[rev-vdW-DF2//r2SCAN+rVV10] clean Cu(111) surface, reaction C4H11O3Si* + H2O → Si(nBu)(OH)3 + OH* at a full inhibitor layer of butyltrihydroxysilane (bound by Si(nBu)(OH)3 → SiC4H11O3* + ½ H2; 5.4 per nm²), 1.48 nm² cell (remark: r2SCAN+rVV10 missed its lab check on layers' densities and losses; a higher saddle may lie on the way; a lower path may exist): transition-state energy (relative to the separated reactants) = 0.43 eV, largest barrier from a minimum on the path itself = 0.21 eV
[r2SCAN+rVV10] bare Ru(0001), reaction [C8H17O3P]H* + HfCp(NMe2)3 → [C8H17O3P]Hf(C5H5)(NMe2)2* + HNMe2 (HfCp(NMe2)3 = (cyclopentadienyl)tris(dimethylamido)hafnium) at a full inhibitor layer of octylphosphonic acid (bound by OctPO3H2 → PC8H18O3* + ½ H2; 5.7 per nm²), less one molecule per cell,, 1.57 nm² cell (remark: not checked against measurements; from a constrained structure, not a true saddle; the reference layer relaxed to a lower form): transition-state energy (relative to the separated reactants) = 5.92 eV, activation barrier (from the adsorbed state) = 6.66 eV